r²SCAN gives Zr2AlSiTe2 (space group P-4m2, No. 115) a G-modulus of 61 GPa and a Young's modulus E of 149 GPa.